Computed values

Task: estimate the r2SCAN meta-GGA result for CsS2Sb in P21/c, #14.
Answer: G 8 GPa and Young's modulus 22 GPa

Task: estimate the r2SCAN meta-GGA result for BiTeTi3 in P4/nmm, #129.
Answer: formation energy per atom -0.36 eV atom⁻¹

Task: estimate the G0W0 from r2SCAN (with r2SCAN's spin-orbit coupling added) result for Bi2CaSe4 in R-3m, #166.
Answer: calculated G0W0+SOC direct band gap 0.77 eV and calculated G0W0+SOC direct–fundamental gap difference 0.00 eV

Task: estimate the r2SCAN meta-GGA result for the point defect He_i in PRhSe in P213, #198.
Answer: change in total magnetic moment of the cell on adding one He atom 0.00 Bohr magnetons

Task: estimate the evGW0 result for Li2S3Si in Cmc21, #36.
Answer: calculated energy gap 5.42 eV

Task: estimate the HSE06 hybrid DFT result for Cu4Rh4(TeO4)(SO4)7 in Cm.
Answer: volume per atom 13.6 Å³ per atom

Q: What does r2SCAN meta-GGA give for AgCu4Tb in F-43m, #216 (remark: 4f moments left out)?
A: The magnetic moment per atom is 0.00 μ_B/atom.

Task: estimate the r2SCAN+rVV10 result for As4CdSn2Zn in I-4, #82.
Answer: B_0 61 GPa

Q: What does r2SCAN meta-GGA give for the (103) surface of ZrPt2In7 in I4/mmm?
A: The E_surf is 0.88 J m-2.

Q: What does r2SCAN meta-GGA give for NbSbSi in P4/nmm, #129?
A: The density ρ is 7.35 g cm⁻³, the formation energy ΔE_cp relative to the most competing phases is -28 meV/atom, the energy of cohesion is 5.01 eV atom⁻¹ and the density of states at the Fermi level is 0.16 per eV per atom.

Q: What does r2SCAN meta-GGA give for GeSc in Fm-3m, #225 (no spin)?
A: The formation energy per atom is -0.61 eV atom⁻¹.

Q: What does r2SCAN+rVV10 give for PtSe in R-3m, #166?
A: The B_0 is 72 GPa.

Q: What does r2SCAN meta-GGA give for GaLaO6Te in P-31c, #163?
A: The crystal elongation from the Wulff construction is 1.043, the Wulff shape flatness is 1, the largest {hkl} Wulff area fraction is 65 %, the mean surface energy of the equilibrium morphology is 1.08 J m-2, the formation energy of a 5 nm nanoparticle is -2.124 eV atom⁻¹ and the particle sphericity from the Wulff construction is 0.94.

Q: What does r2SCAN meta-GGA give for Fe3Pd13 in P4/mmm, #123?
A: The magnetic moment per atom is 0.91 μ_B/atom.

Q: What does r2SCAN+rVV10 give for AsDy4Te3 in Cmmm, #65?
A: The volume per atom is 27.5 Å³ per atom.

Task: estimate the r2SCAN with spin-orbit coupling result for HgCdTe2 in P-4m2.
Answer: overall proportion of CBM spin polarization along one axis from r2SCAN 50 % and r2SCAN VBM valley splitting 0.000 meV